an N dangling bond (backed by three Ga) near the interface of HfO2 on GaN(0001) (1.3 Å into the GaN from interface 2, the N face, (000-1), of GaN against HfO2) was studied in HISS (remark: one site in one model; shallow levels aren't counted), where its equilibrium charge state with EF = E_VBM of GaN equals 0.00 e.
the first intermediate in the aqueous cleavage of the Sn-O bond of SnF3-OSn(OH)3 (a cluster model of SnO2) by H2O2 (keeping its O-O bond) (3 further explicit waters, etchant at 1 mol/L, a path on which the metal first binds the new group; at this point: with the bond whole and a new group other than water on the metal) was studied in B3LYP-D4/C-PCM, where its Sn(central)–O(leaving) bond length equals 2.002 Å.